Calculated properties

1. η2-AlCu, +1.2% [001] uniaxial strain: DFT-PBE density of states within about 0.2 eV of the Fermi energy 0.196 states/eV per atom
2. PbTi2ZrS6 in P4/mmm: DFT-PBEsol (remark: doubtful) density of states within about 0.2 eV of the Fermi energy 0.640 states/eV per atom
3. Hg2SbCl in R3m: revPBE density of states within about 0.2 eV of the Fermi energy 0.185 states/eV per atom, mean carrier speed at the Fermi energy 3.194 10⁵ m/s
4. Ti3Co2NiSi3 in Amm2, under biaxial strain of +2.25% in the (001) plane, other dimensions fixed: DFT-PBE density of states within about 0.2 eV of the Fermi energy 0.801 states/eV per atom, strain energy E_s 16.79 meV/atom, average in-plane stress (tensile positive) 8.692 GPa